Calculated properties

Crystal  Space group  Method  Result
rhombohedral lanthanum nickel cobalt oxide La2NiCoO6  R-3, no. 148  r²SCAN+U  shear modulus 76.2 GPa; E 200 GPa; Poisson coefficient 0.31; density 7.12 g/cm³; bulk modulus 176 GPa; elastic anisotropy (universal index) 0.12
LaPtCu2  R3m  DFT (r2SCAN)  imaginary part of the interband dielectric function at 0.5 eV 85; imaginary part of the interband dielectric function at 0.75 eV 61; imaginary part of the interband dielectric function at 1 eV 32; imaginary part of the interband dielectric function at 1.25 eV 22; imaginary part of the interband dielectric function at 1.5 eV 21; imaginary part of the interband dielectric function at 2 eV 18